Computed values

TlAg2AuS2 in C2/c / r²SCAN / mean distance from the Tl site to its 18 nearest neighbours: 3.790 Å